Q: What does r2SCAN give for beta-Ga2O3 (C2/m)?
A: The Ga RMS displacement per axis at 0 K is 0.036 angstrom and the O RMS displacement per axis at 0 K is 0.052 angstrom.

Task: estimate the r2SCAN result for Mg3(BO3)(OH)3 (P6_3/m, no. 176).
Answer: Mg RMS displacement per axis at 0 K 0.050 angstrom, H RMS displacement per axis at 0 K 0.147 angstrom, B RMS displacement per axis at 0 K 0.050 angstrom and O RMS displacement per axis at 0 K 0.056 angstrom

Q: What does r2SCAN give for the sodium osmium hydride Na3OsH7 (P4_2/mnm, no. 136)?
A: The Na RMS displacement per axis at 0 K is 0.075 angstrom, the Os RMS displacement per axis at 0 K is 0.035 angstrom and the H RMS displacement per axis at 0 K is 0.149 angstrom.

Q: What does r²SCAN+rVV10 give for AlBS3 (Cmc21)?
A: The Al RMS displacement per axis at 0 K is 0.050 angstrom, the B RMS displacement per axis at 0 K is 0.059 angstrom and the S RMS displacement per axis at 0 K is 0.048 angstrom.

Task: estimate the r2SCAN result for Sc2CO (R-3m).
Answer: Sc RMS displacement per axis at 0 K 0.040 angstrom, C RMS displacement per axis at 0 K 0.053 angstrom and O RMS displacement per axis at 0 K 0.057 angstrom

Q: What does r2SCAN give for the zinc platinum oxide ZnPt3O6 (Cmmm, no. 65)?
A: The Zn RMS displacement per axis at 0 K is 0.046 angstrom, the Pt RMS displacement per axis at 0 K is 0.024 angstrom and the O RMS displacement per axis at 0 K is 0.049 angstrom.